Calculated properties

| compound | space group | case | theory | remark | result |
|---|---|---|---|---|---|
| diamond cubic elemental silicon | - | In–vacancy pair, charge -2, spin 1/2, about C2h symmetry, nucleus: Si with 4 Si at 2.35 to 2.36 Å, 3.91 Å from the atom with the most spin, mean of 4 alike | HSE06 | - | local spin population from Voronoi analysis 0.014 electrons; l = 0 projected spin population in the atom's PAW sphere 0.001 electrons; integrated p spin density inside the atomic PAW sphere 0.006 electrons |
| 4H-carborundum | P63mc, no. 186 | Fe-on-Si substitution, 4H polytype, charge -2, spin 2, on the hexagonal site of Si, about Cs symmetry, nucleus: Si with 4 C at 1.82 to 1.91 Å, 3.07 Å from the atom with the most spin, mean of 2 alike, the higher in isotropic coupling's size of 2 such | HSE06 | sensitive to the k-mesh | local spin population from Voronoi analysis 0.013 electrons; l = 0 projected spin population in the atom's PAW sphere 0.002 electrons; integrated p spin density inside the atomic PAW sphere 0.004 electrons; d-orbital spin population in the atom's PAW sphere 0.002 electrons |
| monoclinic HfO2 | P21/c | Au on Hf's site, charge -2, spin 1/2, about C1 symmetry, nucleus: Hf with 7 O at 2.05 to 2.29 Å, 3.04 Å from the atom with the most spin | HSE06 | - | local spin population from Voronoi analysis -0.001 electrons; d-orbital spin population in the atom's PAW sphere -0.001 electrons |
| alpha-quartz silicon(IV) oxide | - | native O interstitial neighboring a Sn-on-Si substitution, charge +1, spin 1/2, about C1 symmetry, nucleus: Sn with 5 O at 1.88 to 2.24 Å, part of the defect, 2.2 Å from the atom with the most spin | PBEsol on HSE06 geometries | - | local spin population from Voronoi analysis -0.003 electrons |